1. Mn4F11 in P1, transition: Curie: r2SCAN+U+rVV10 fit to orders, Monte Carlo Curie point from a fit to magnetic orderings 287 K